Simulation summary

formula	system	theory	remark	ε(-3/-4) − E_VBM, a-Al2O3 [eV]
O vacancy next to 2 substitutional N on 2 neighboring O sites, near the interface of amorphous Al2O3 on amorphous SiO2	in the amorphous Al2O3, 1.2 Å away from interface 1	DFT (r2SCAN)	one site in one model; a metastable level in HSE06; includes a wider rearrangement of the stack; an unsure charge correction; the same calculation in HSE06 missed its lab check	1.87